formula & symmetry & functional & magnetic moment per atom [μB/atom] \\
\hline
Cs2MnS2 & Ibam & r2SCAN+rVV10 & 0.0 \\